First-principles data

Task: estimate the r²SCAN+rVV10 shifted to the HSE06 gap result for Rb2CaGeI6 [Fm-3m, No. 225].
Answer: long-wavelength index of refraction 2.09, high-frequency dielectric constant 4.36, refractive index at 589 nm 2.22, V-number 11, photon energy at which the direct absorption coefficient reaches 1 μm⁻¹ 3.38 eV and computed offset of the absorption onset above the band gap 0.01 eV

Task: estimate the r2SCAN result for Pd8AuGa2 [Immm, No. 71].
Answer: volume-specific absorption cross-section σ_abs/V of a small sphere in H₂O (400–700 nm) 18 μm²/μm³ and volume-specific absorption cross-section σ_abs/V of a small sphere in H₂O (700–1350 nm) 4.3 μm²/μm³